First-principles data

Q: What does DFT-LDA give for Pt16ZrBi (space group C2/m)?
A: The density of states within about 0.4 eV of the Fermi level is 0.922 states/eV per atom.

Task: estimate the HISS result for IrCo2AgAl4 (space group C2/m) (C2/m order).
Answer: density of states within about 0.4 eV of the Fermi level 0.242 states/eV per atom

Q: What does DFT-LDA give for LaScAl4 (space group Pmma)?
A: The density of states within about 0.4 eV of the Fermi level is 0.567 states/eV per atom.

Q: What does DFT (PBEsol) give for Hg5Be2Te7 (space group R-3m) (remark: doubtful)?
A: The density of states within about 0.4 eV of the Fermi level is 0.472 states/eV per atom.

Q: What does HSE06 hybrid DFT give for Sn4Si7C (space group Pm) (+2% biaxial strain in the (010) plane)?
A: The density of states within about 0.4 eV of the Fermi level is 0.078 states/eV per atom.

Q: What does OFR2 give for CaY3In8 (space group R3m)?
A: The density of states within about 0.4 eV of the Fermi level is 0.547 states/eV per atom.

Q: What does r2SCAN meta-GGA give for HfZrSbAs (space group P-3m1)?
A: The density of states within about 0.4 eV of the Fermi level is 0.287 states/eV per atom and the energy relative to the P-6m2 order is 1.526 meV/atom.

Task: estimate the vdW-DF2 result for WCo2Cu (space group I4/mmm) (at 5 GPa).
Answer: density of states within about 0.4 eV of the Fermi level 0.621 states/eV per atom

Q: What does optB86b-vdW give for Nb3W6Ta2Mo (space group Immm) (at 3 GPa)?
A: The density of states within about 0.4 eV of the Fermi level is 0.572 states/eV per atom.

Q: What does vdW-DF3-opt1 give for TiNb3Co7Cu (space group R3m)?
A: The density of states within about 0.4 eV of the Fermi level is 1.389 states/eV per atom.

Q: What does HSE06+D3(BJ) give for TaTi4S7Se3 (space group P3m1) (on the lattice of TaSn4S7Se3)?
A: The density of states within about 0.4 eV of the Fermi level is 0.317 states/eV per atom.

Task: estimate the r2SCAN meta-GGA result for spinel CoNi2O4 (space group Fd-3m).
Answer: density of states within about 0.4 eV of the Fermi level 0.582 states/eV per atom, spin polarisation near the Fermi level 77.60 % and largest spin moment on one atom 2.394 μB

Q: What does GFN1-xTB (tight binding) give for NbW2MoS8 (space group P3m1) (remark: doubtful: it relaxed to a cell whose proportions differ from the given one's by over 8%)?
A: The density of states within about 0.4 eV of the Fermi level is 0.264 states/eV per atom.

Q: What does r2SCAN meta-GGA give for Au4Sn2BiSb (space group F222)?
A: The density of states within about 0.4 eV of the Fermi level is 0.432 states/eV per atom.

Task: estimate the r2SCAN meta-GGA result for MgFe2Pd9 (space group I4/mmm).
Answer: density of states within about 0.4 eV of the Fermi level 0.700 states/eV per atom, spin polarisation near the Fermi level -27.62 % and largest spin moment on one atom 3.570 μB

Q: What does r²SCAN+rVV10 give for TaNb2MoS8 (space group P-6m2)?
A: The density of states within about 0.4 eV of the Fermi level is 0.508 states/eV per atom.